[HSEsol] gray tin (Sn), substitutional iron, 6.25% Fe: DOS within ~0.4 eV of EF = 0.190 states/eV per atom, total spin magnetic moment of the cell = 3.974 μ_B, largest local magnetic moment (spin contribution) = 3.636 μ_B
[HSE] rhombohedral CrSb₃S₈ (R-3m, rhombohedral), neutral interstitial fluorine atom, 24-atom cell: DOS within ~0.4 eV of EF = 0.201 states/eV per atom, degree of spin polarisation around EF = -16.43 %, total spin magnetic moment of the cell = 3.59 μ_B, largest local magnetic moment (spin contribution) = 2.703 μ_B
[r²SCAN+rVV10+SOC] Cr3Si-type Mo₃Si, niobium-for-silicon substitution, 12.5% Nb: DOS within ~0.4 eV of EF = 0.522 states/eV per atom
[GGA-PBEsol] Heusler FeCo₂Si, silver-for-iron substitution, 1 in 8: DOS within ~0.4 eV of EF = 0.892 states/eV per atom, degree of spin polarisation around EF = -55.88 %, total spin magnetic moment of the cell = 38.73 μ_B, largest local magnetic moment (spin contribution) = 2.838 μ_B
[OFR2] tetragonal Hf₅BN₄ (I4/m, tetragonal): DOS within ~0.4 eV of EF = 0.248 states/eV per atom
[r²SCAN] rhombohedral Al₂Co₃Mo₃ (R32, rhombohedral), indium-for-aluminum substitution, 1 in 8: DOS within ~0.4 eV of EF = 0.853 states/eV per atom
[r²SCAN+rVV10] cubic Ni₃W (Pm-3n, cubic), platinum-for-nickel substitution, 16.7% Pt: DOS within ~0.4 eV of EF = 0.377 states/eV per atom
[GGA-PBEsol] trigonal La₂Mg₆Si₃ (P31m, trigonal), zirconium-for-lanthanum substitution, 1 in 12: DOS within ~0.4 eV of EF = 0.249 states/eV per atom
[vdW-DF-cx] tetragonal GaCu₂Hf₂ (P4/mbm, tetragonal), neutral vacancy on the copper sublattice, 30-atom cell: DOS within ~0.4 eV of EF = 0.668 states/eV per atom
[r²SCAN] orthorhombic IrLaCa (Pnma, orthorhombic): DOS within ~0.4 eV of EF = 0.577 states/eV per atom
[GGA-PBEsol] rhombohedral CoY₃Sr (R-3m, rhombohedral), zinc-for-cobalt substitution, 1 in 7: DOS within ~0.4 eV of EF = 1.270 states/eV per atom
[HSE] triclinic PtNi₈Si₃ (P-1, triclinic), middle pair: DOS within ~0.4 eV of EF = 0.368 states/eV per atom
[r²SCAN+rVV10] monoclinic Al₈Mo₂Ti (Cm, monoclinic), tungsten-for-molybdenum substitution (next to 12 Al), 1 in 10: DOS within ~0.4 eV of EF = 0.405 states/eV per atom
[r²SCAN+SOC] tetragonal WGe₂ (I4/mmm, tetragonal), gold-for-tungsten substitution, 1 in 9: DOS within ~0.4 eV of EF = 0.232 states/eV per atom
[r²SCAN+D3(BJ)] SrRh2As2 (P21/c), La substituting for Sr, 1 in 8: DOS within ~0.4 eV of EF = 0.433 states/eV per atom
[GGA-PBEsol] tetragonal CrTa₂ (I4/mmm, tetragonal), antimony-for-chromium substitution, 1 in 9: DOS within ~0.4 eV of EF = 0.927 states/eV per atom
[HISS] AuCu4 (Immm): DOS within ~0.4 eV of EF = 0.211 states/eV per atom
[HSEsol] tetragonal PdFeYSi₂ (I-4m2, tetragonal), neutral iron self-interstitial, 25-atom cell: DOS within ~0.4 eV of EF = 0.284 states/eV per atom
[r²SCAN] orthorhombic Y₈O₃N (C222, orthorhombic): DOS within ~0.4 eV of EF = 0.627 states/eV per atom, ΔH_mix relative to Y₂O (I41/amd) and Y₂N (I41/amd) = -11.12 meV per atom
[r²SCAN] cubic SnScBa₂O₆ (Fm-3m, cubic), neutral interstitial hydrogen atom, 30-atom cell: DOS within ~0.4 eV of EF = 0.594 states/eV per atom
[r²SCAN] tetragonal SnGaZn₂Pd₄ (P4/mmm, tetragonal), neutral vacancy on the palladium sublattice, 32-atom cell: DOS within ~0.4 eV of EF = 0.345 states/eV per atom
[r²SCAN+D3(BJ)-ATM] Ta2Pt2Se5Te3 (P3m1), P substituting for Se (site 5 of 5), 1 in 20: DOS within ~0.4 eV of EF = 0.381 states/eV per atom
[HSE] cubic Co₇Ti₄Ge₆ (Im-3m, cubic), lithium-for-titanium substitution, 1 in 8: DOS within ~0.4 eV of EF = 0.289 states/eV per atom
[HSE12] Co2Ni2Ge3Si5 (Cm), Fe substituting for Co (next to 4 Ge and 4 Si), 25% Fe: DOS within ~0.4 eV of EF = 0.186 states/eV per atom
[HSE] tetragonal BiSc₂O (P4/nmm, tetragonal), neutral oxygen self-interstitial, 32-atom cell: DOS within ~0.4 eV of EF = 0.292 states/eV per atom
[rev-vdW-DF2] trigonal Y₃SeS₂ (P-3m1, trigonal), neutral vacancy on the selenium sublattice, 24-atom cell: DOS within ~0.4 eV of EF = 0.502 states/eV per atom
[GGA-PBEsol] hexagonal HfB₂, nickel-for-hafnium substitution, 1 in 8: DOS within ~0.4 eV of EF = 0.198 states/eV per atom
[r²SCAN] rhombohedral ordered Ta₀.₂₅Nb₀.₇₅W₀.₇₅Mo₀.₂₅ (R3m, rhombohedral), neutral niobium-on-tungsten antisite (next to 1 Mo, 4 Nb, 3 Ta and 6 W), 32-atom cell: DOS within ~0.4 eV of EF = 0.759 states/eV per atom
[OFR2] hexagonal W₃NbS₆Se₂ (P-6m2, hexagonal), neutral tungsten self-interstitial, 36-atom cell: DOS within ~0.4 eV of EF = 0.215 states/eV per atom
[MS-B86bl] tetragonal BiPd₉Ca₂ (P4/mmm, tetragonal), platinum-for-palladium substitution (site 1 of 4), 1 in 18: DOS within ~0.4 eV of EF = 0.710 states/eV per atom
[MS-B86bl] orthorhombic AgAu₂Pd₅ (Pbam, orthorhombic), neutral vacancy on the palladium sublattice (site 2 of 3), 32-atom cell: DOS within ~0.4 eV of EF = 1.094 states/eV per atom
[GGA-PBEsol] rhombohedral Al₅NiTi (R3m, rhombohedral): DOS within ~0.4 eV of EF = 0.538 states/eV per atom